First-principles data

r2SCAN+rVV10 predicts that Cr₂Sn₂S₅ (Pnma) has a theoretical density of 4.39 g/cm3, a decomposition energy (negative if stable) of 44 meV per atom and an E_coh of 4.09 eV atom⁻¹.